When DyAlO3 (Pnma) is measured, the static permittivity is 18 (perovskite, ceramic, at microwave frequency). With r2SCAN+rVV10, we obtain for orthorhombic dysprosium orthoaluminate an ε(0) of 16.1.
In experiments on HfO2 (Fm-3m), the static permittivity is 22 (single crystal, 298 K, stabilized with 15% yttria). Calculations on cubic HfO2 (space group Fm-3m) with r²SCAN yield an ε(0) of 34.8.
Calculations on olivine-type dicalcium germanate with r2SCAN0 yield an ε(0) of 7.3.
Calculations on Fe5(PO4)4 (space group P-1) with r2SCAN+U, with HSE06's ε∞ yield an ε(0) of 8.3.
With r2SCANh, we obtain for Mg4TiN4 (space group P-1) an ε(0) of 11.9.
With r2SCAN+U, with HSE06's ε∞, we obtain for CrTiO3(OH) (space group Pmc21) an ε(0) of 21.5.
Calculations on MgNiP2O7 (space group C2) with r2SCAN+U, with HSE06's ε∞ yield an ε(0) of 8.3.
Calculations on Sr3Ge2O7 (space group I4/mmm) with r2SCANh yield an ε(0) of 16.1.
Experiment gives LiTaO3 (R3c) a static permittivity of 43 (300 K, at 1 MHz). Calculations on ferroelectric lithium metatantalate with r2SCANh yield an ε(0) of 35.8.
Calculations on Cu2MoO5 (space group C2/m) with r2SCAN, with HSE06's ε∞ yield an ε(0) of 8.7.
With r²SCAN, we obtain for CaScO(BO3) (space group Pnma) an ε(0) of 13.1.
With r2SCANh, we obtain for Zn2SeS (space group P-4m2) an ε(0) of 8.7.
Calculations on Ba2ZnN2 (space group I4/mmm) with B3LYP yield an ε(0) of 32.1.
With r2SCANh, we obtain for dolomite-type SrSn(BO3)2 an ε(0) of 8.7.
Calculations on Zn3MnS4 (space group P3m1) with r2SCAN+rVV10, with HSE06's ε∞ yield an ε(0) of 7.9.
Calculations on Ba3Sc2WO9 (space group P-3m1) with r2SCANh yield an ε(0) of 31.3.
With r²SCAN, we obtain for CrVO4-type indium orthovanadate an ε(0) of 8.9.
When Ba3MgSb2O9 (P63/mmc) is measured, the static permittivity is 21.5 (ceramic, at 5.1 GHz). With r2SCANh, we obtain for hexagonal perovskite Ba3MgSb2O9 an ε(0) of 16.6.
Calculations on β-dialuminium titanium pentaoxide (space group Cmcm) with r²SCAN yield an ε(0) of 14.3.
Calculations on MoSb14O24 (space group P1) with r2SCANh yield an ε(0) of 9.2.
Calculations on Mg3MoO6 (space group R3) with r2SCANh yield an ε(0) of 16.9.
Calculations on MgHgTe2 (space group R3m) with HSEsol yield an ε(0) of 11.8.
With r2SCANh, we obtain for InAlN2 (space group Pna21) an ε(0) of 9.8.
With r²SCAN, we obtain for LiNbO3-type zinc tin trioxide an ε(0) of 15.7.